Simulation summary

formula; case; method; remark; result
amorphous In-Ga-Zn oxide (In:Ga:Zn = 1:1:2); O atom (bonded to 1 In, 1 Ga and 1 Zn at 1.85 to 2.10 Å) (the lower in coupling of 2 such), defect-free, quenched sample 7; r2SCAN; "such values missed their lab check; a learned potential made the glass"; "¹⁷O quadrupole coupling C_Q (eQV_zz/h) 5.27 MHz; asymmetry parameter of the nuclear quadrupole interaction 0.70"
amorphous oxide with a metal composition of In:Ga:Zn = 2:3:1; "O atom (bonded to 1 In and 2 Ga; 2.73 Å from the defect) at interstitial H (charge +1; as a hydroxyl; nearest metals Ga at 2.5 Å, In at 2.6 Å, Ga at 2.7 Å, In at 2.9 Å and Ga at 2.9 Å)"; HSE06 on r2SCAN geometries; "such values missed their lab check; a learned potential made the glass"; ¹⁷O quadrupole coupling C_Q (eQV_zz/h) 5.68 MHz
amorphous In-Zn-O with In:Zn = 1:2; "O atom (bonded to 1 In and 3 Zn; 3.26 Å from the defect) at an O vacancy (charge 0; the missing O was bonded to 2 In and 1 Zn; nearest metals Zn at 1.6 Å, In at 1.7 Å, In at 1.8 Å, In at 3.3 Å and Zn at 3.6 Å)"; LAK on r2SCAN geometries; "such values missed their lab check; a learned potential made the glass"; ¹⁷O quadrupole coupling C_Q (eQV_zz/h) -2.74 MHz
amorphous Ga-Zn oxide (Ga:Zn = 2:1); "O atom (bonded to 2 Ga and 1 Zn; 3.23 Å from the defect) at an O vacancy with one H 2.2 Å away (charge -1; as H on metal; the missing O was bonded to 2 Ga and 1 Zn; the metals nearest to the vacant site are Ga at 1.2 Å, Zn at 1.9 Å, Ga at 2.4 Å, Ga at 2.7 Å and Zn at 3.1 Å)"; r2SCAN; "such values missed their lab check; a learned potential made the glass; metals trap two of the electrons"; "¹⁷O quadrupole coupling C_Q (eQV_zz/h) 4.95 MHz; asymmetry parameter of the nuclear quadrupole interaction 0.81"
amorphous Ga2O3; "O atom (bonded to 4 Ga; 2.98 Å from the defect) at interstitial H (charge -1; as H on metal; nearest metals Ga at 1.5 Å, Ga at 2.6 Å, Ga at 2.6 Å, Ga at 2.7 Å and Ga at 3.4 Å)"; HSE06 on r2SCAN geometries; "such values missed their lab check; a learned potential made the glass; usually not the lowest form at this charge"; ¹⁷O quadrupole coupling C_Q (eQV_zz/h) -2.44 MHz
amorphous In-Ga-Zn oxide (In:Ga:Zn = 3:2:1); "O atom (of a hydroxyl; neighbours Ga at 2.04 Å (which has 5 O), Zn at 2.19 Å (5 O), In at 2.21 Å (7 O); H at 0.974 Å; 0.97 Å from the defect) at interstitial H (charge +1; as a hydroxyl; nearest metals Zn at 2.3 Å, Ga at 2.4 Å, In at 2.6 Å, Ga at 3.0 Å and In at 3.0 Å)"; LAK on r2SCAN geometries; "such values missed their lab check; a learned potential made the glass"; "¹⁷O quadrupole coupling C_Q (eQV_zz/h) -5.34 MHz; asymmetry parameter of the nuclear quadrupole interaction 0.42"
amorphous Ga-Zn oxide (Ga:Zn = 5:1); "O atom (bonded to 3 Ga; 3.39 Å from the defect) at an O vacancy holding one H (charge -1; as H on metal; the missing O was bonded to 3 Ga; nearest metals Ga at 1.8 Å, Ga at 1.8 Å, Ga at 2.5 Å, Ga at 3.4 Å and Ga at 3.7 Å)"; r2SCAN; "such values missed their lab check; a learned potential made the glass; metals trap two of the electrons"; "¹⁷O quadrupole coupling C_Q (eQV_zz/h) 4.64 MHz; asymmetry parameter of the nuclear quadrupole interaction 0.73"
amorphous In-Ga-O with In:Ga = 3:1; "O atom (of a hydroxyl; neighbours In at 2.25 Å (which has 6 O), In at 2.25 Å (6 O), In at 2.63 Å (6 O); H at 0.972 Å; 0.97 Å from the defect) at interstitial H (charge +1; as a hydroxyl; nearest metals Ga at 2.5 Å, In at 2.5 Å, In at 2.6 Å, In at 2.6 Å and In at 3.1 Å)"; LAK on r2SCAN geometries; "such values missed their lab check; a learned potential made the glass"; "¹⁷O quadrupole coupling C_Q (eQV_zz/h) -6.14 MHz; asymmetry parameter of the nuclear quadrupole interaction 0.36"
amorphous In-Ga-O with In:Ga = 2:1; "O atom (bonded to 2 In and 1 Ga; 3.14 Å from the defect) at interstitial H (charge +1; as a hydroxyl; nearest metals In at 2.5 Å, In at 2.6 Å, In at 2.8 Å, Ga at 2.8 Å and In at 3.1 Å)"; LAK on r2SCAN geometries; "such values missed their lab check; a learned potential made the glass"; ¹⁷O quadrupole coupling C_Q (eQV_zz/h) 3.54 MHz
amorphous oxide with a metal composition of In:Ga:Zn = 2:1:3; "O atom (bonded to 4 In; 2.70 Å from the defect) at an O vacancy holding two H (charge 0; as two H on metals; the missing O was bonded to 2 In and 2 Zn; nearest metals In at 2.2 Å, In at 2.2 Å, Zn at 2.4 Å, Zn at 3.1 Å and Zn at 3.1 Å)"; LAK on r2SCAN geometries; "such values missed their lab check; a learned potential made the glass"; ¹⁷O quadrupole coupling C_Q (eQV_zz/h) 2.29 MHz
amorphous In-Ga-O with In:Ga = 1:2; "O atom (bonded to 3 Ga; 2.69 Å from the defect) at an O vacancy (charge +2; the missing O was bonded to 2 In and 1 Ga; nearest metals In at 2.1 Å, Ga at 2.2 Å, In at 2.5 Å, In at 2.9 Å and In at 3.1 Å)"; r2SCAN; "such values missed their lab check; a learned potential made the glass; includes a lasting rearrangement of the glass"; "¹⁷O quadrupole coupling C_Q (eQV_zz/h) 5.31 MHz; asymmetry parameter of the nuclear quadrupole interaction 0.24"
amorphous oxide with a metal composition of In:Ga:Zn = 2:1:2; "O atom (bonded to 3 In and 1 Zn; 3.12 Å from the defect) at two interstitial H from a split H2 (charge 0; as one H on metal and a hydroxyl; the metals nearest to either H are In at 1.9 Å, Zn at 2.4 Å, Zn at 2.4 Å, Zn at 2.5 Å and Zn at 2.5 Å)"; LAK on r2SCAN geometries; "such values missed their lab check; a learned potential made the glass"; ¹⁷O quadrupole coupling C_Q (eQV_zz/h) 2.42 MHz
amorphous oxide with a metal composition of In:Ga:Zn = 5:1:6; "O atom (bonded to 1 In and 3 Zn; 2.59 Å from the defect) at an O vacancy with one H 3.3 Å away (charge -1; as H on metal; the missing O was bonded to 2 In and 2 Zn; the metals nearest to the vacant site are In at 1.6 Å, Zn at 1.8 Å, Zn at 2.0 Å, Zn at 2.3 Å and Zn at 3.6 Å)"; r2SCAN; "such values missed their lab check; a learned potential made the glass; it may ionize in a larger cell; metals trap two of the electrons, and in HSE06 such forms are almost never as stable as charge +1"; "¹⁷O quadrupole coupling C_Q (eQV_zz/h) 2.42 MHz; asymmetry parameter of the nuclear quadrupole interaction 0.40"
amorphous oxide with a metal composition of In:Ga:Zn = 1:3:6; "O atom (bonded to 4 Zn; 3.80 Å from the defect) at an O vacancy (charge 0; the missing O was bonded to 2 Ga and 1 Zn; nearest metals Ga at 1.5 Å, Ga at 1.6 Å, Zn at 2.4 Å, Ga at 3.3 Å and Zn at 3.5 Å)"; LAK on r2SCAN geometries; "such values missed their lab check; a learned potential made the glass"; ¹⁷O quadrupole coupling C_Q (eQV_zz/h) 1.65 MHz
amorphous In-Ga-Zn oxide (In:Ga:Zn = 1:4:1); O atom (bonded to 2 In and 2 Ga at 1.88 to 2.58 Å), defect-free, quenched sample 7; HSE06 on r2SCAN geometries; "such values missed their lab check; a learned potential made the glass"; ¹⁷O quadrupole coupling C_Q (eQV_zz/h) 4.71 MHz
amorphous oxide with a metal composition of In:Ga:Zn = 3:1:1; "O atom (bonded to 2 In and 1 Ga; 2.82 Å from the defect) at an O vacancy holding one H (charge -1; as H on metal; the missing O was bonded to 2 In and 2 Zn; nearest metals Zn at 1.9 Å, In at 2.2 Å, In at 2.3 Å, Zn at 2.3 Å and Zn at 3.0 Å)"; r2SCAN; "such values missed their lab check; a learned potential made the glass; it may ionize in a larger cell; metals trap two of the electrons, and in HSE06 such forms are almost never as stable as charge +1"; "¹⁷O quadrupole coupling C_Q (eQV_zz/h) 2.66 MHz; asymmetry parameter of the nuclear quadrupole interaction 0.71"
amorphous In-Zn oxide (In:Zn = 1:3); "O atom (bonded to 2 In and 2 Zn; 3.17 Å from the defect) at an O vacancy (charge +2; the missing O was bonded to 2 In and 2 Zn; nearest metals In at 2.4 Å, In at 2.5 Å, Zn at 2.5 Å, Zn at 2.9 Å and Zn at 2.9 Å)"; r2SCAN; "such values missed their lab check; a learned potential made the glass"; "¹⁷O quadrupole coupling C_Q (eQV_zz/h) 2.17 MHz; asymmetry parameter of the nuclear quadrupole interaction 0.68"
a-InGaZnO4 (cooling rate 3 K/ps); "O atom (bonded to 1 In, 1 Ga and 2 Zn; 2.80 Å from the defect) at an O vacancy with one H 2.2 Å away (charge -1; as H on metal; the missing O was bonded to 1 In, 1 Ga and 2 Zn; the metals nearest to the vacant site are Ga at 1.7 Å, Zn at 1.8 Å, Zn at 2.3 Å, In at 2.4 Å and Zn at 2.9 Å)"; HSE06 on r2SCAN geometries; "such values missed their lab check; a learned potential made the glass; metals trap two of the electrons, and in HSE06 such forms are almost never as stable as charge +1"; ¹⁷O quadrupole coupling C_Q (eQV_zz/h) 2.28 MHz
amorphous In-Ga-Zn oxide (In:Ga:Zn = 10:1:1); O atom (bonded to 5 In at 2.17 to 2.56 Å), defect-free, quenched sample 5; r2SCAN; "such values missed their lab check; a learned potential made the glass"; "¹⁷O quadrupole coupling C_Q (eQV_zz/h) 2.71 MHz; asymmetry parameter of the nuclear quadrupole interaction 0.55"
amorphous Ga-Zn-O with Ga:Zn = 1:1; "O atom (bonded to 4 Zn; 3.21 Å from the defect) at interstitial H (charge -1; as a hydroxyl; nearest metals Zn at 2.5 Å, Zn at 2.6 Å, Zn at 3.0 Å, Ga at 3.0 Å and Zn at 3.2 Å)"; r2SCAN; "such values missed their lab check; a learned potential made the glass; metals trap two of the electrons"; "¹⁷O quadrupole coupling C_Q (eQV_zz/h) -1.89 MHz; asymmetry parameter of the nuclear quadrupole interaction 0.26"
amorphous Ga-Zn oxide (Ga:Zn = 1:5); "O atom (bonded to 3 Zn; to 4 Zn without the defect; 2.67 Å from the defect) at an O vacancy holding one H (charge +1; as H on metal; the missing O was bonded to 4 Zn; nearest metals Zn at 1.9 Å, Zn at 2.0 Å, Zn at 2.0 Å, Zn at 2.4 Å and Zn at 3.1 Å)"; HSE06 on r2SCAN geometries; "such values missed their lab check; a learned potential made the glass"; ¹⁷O quadrupole coupling C_Q (eQV_zz/h) 2.97 MHz
amorphous In-Ga-O with In:Ga = 1:5; "O atom (bonded to 1 In and 2 Ga; 2.97 Å from the defect) at interstitial H (charge -1; as a hydroxyl; nearest metals Ga at 2.4 Å, Ga at 2.5 Å, Ga at 2.5 Å, Ga at 2.7 Å and Ga at 2.8 Å)"; HSE06 on r2SCAN geometries; "such values missed their lab check; a learned potential made the glass; metals trap two of the electrons, and in HSE06 such forms are almost never as stable as charge +1"; ¹⁷O quadrupole coupling C_Q (eQV_zz/h) 5.48 MHz
amorphous In-Zn-O with In:Zn = 2:1; O atom (bonded to 3 In at 2.11 to 2.24 Å), undefected host, quenched structure no. 4; r2SCAN; "such values missed their lab check; a learned potential made the glass"; "¹⁷O quadrupole coupling C_Q (eQV_zz/h) -3.83 MHz; asymmetry parameter of the nuclear quadrupole interaction 0.33"
amorphous In2O3; O atom (bonded to 4 In at 2.18 to 2.20 Å), undefected host, quenched structure no. 6; HSE06 on r2SCAN geometries; "such values missed their lab check; a learned potential made the glass"; ¹⁷O quadrupole coupling C_Q (eQV_zz/h) 3.71 MHz